Calculated properties

compound & space group & functional & remark & mixing enthalpy with respect to Cmmm Cr5Mn and Cmmm Ta5Mn [meV/atom] \\
\hline
Ta2Cr3Mn & Cmmm & r2SCAN meta-GGA & doubtful & 52.12 \\